Computed values

Compound & Symmetry & measured & Functional & Formation energy [eV per atom] \\
\hline
LuRbSe$_{2}$ & R$\bar{3}$m & - & r2SCAN+rVV10 & -2.0 \\
As$_{5}$La$_{3}$Ti & P6$_{3}$/mcm & - & r2SCAN meta-GGA & -1.4 \\
O$_{8}$TiV$_{3}$ & Cc & - & r2SCAN+U & -2.7 \\
Ba$_{2}$GeP$_{2}$ & P2$_{1}$/c & - & r2SCAN+rVV10 & -1.1 \\
Li$_{8}$N$_{2}$Te & I4$_{1}$md & - & r2SCAN meta-GGA & -0.7 \\
AgFO & P$\bar{1}$ & - & r2SCAN meta-GGA & -0.7 \\
Cu$_{2}$K$_{2}$S$_{4}$Th & C2/m & - & r2SCAN meta-GGA & -1.4 \\
Br$_{4}$CsHgRb & P2$_{1}$/m & - & r2SCAN+rVV10 & -1.4 \\
CsF$_{3}$Fe & C2/c & - & r2SCAN+U & -2.8 \\
LaNb$_{7}$O$_{12}$ & P2$_{1}$/c & - & r2SCAN meta-GGA & -2.8 \\
Te$_{5}$Zr & Cm & - & r2SCAN+rVV10 & -0.5 \\
Ag$_{2}$MnO$_{4}$Zn & P2/m & - & r2SCAN+U & -1.2 \\
B$_{2}$CoF$_{8}$ & C2/c & - & r2SCAN+U+rVV10 & -2.8 \\
Mg2BN2Cl & Pbca & - & r2SCAN meta-GGA & -1.4 \\
As$_{2}$F$_{12}$Mn & I$\bar{4}$2d & - & r2SCAN+U & -2.4 \\
AsPSiZn & Cc & - & r2SCAN meta-GGA & -0.3 \\
TiTa2O6 & C2/m & - & r2SCAN+U & -3.1 \\
C$_{5}$TaTi$_{4}$ & I4/m & - & r2SCAN meta-GGA & -1.0 \\
TmAgS2 & I41md & - & r2SCAN meta-GGA & -1.6 \\
PbTiO3 & P21/m & PbTiO3 (distorted CaTiO3 type, P4mm): formation enthalpy = -286.5 kcal/mol (298 K) & r2SCAN meta-GGA & -2.5 \\
BaH$_{9}$Re & P6$_{3}$/mmc & - & r2SCAN meta-GGA & -0.3 \\
ordered Sn$_{0.25}$Ge$_{0.75}$O$_{2}$ & Immm & - & r2SCAN meta-GGA & -1.8 \\
Co$_{2}$F$_{2}$O$_{3}$Se & Pnma & - & r2SCAN+U & -1.6 \\
PTi$_{2}$ & P$\bar{6}$2m & - & r2SCAN meta-GGA & -1.2 \\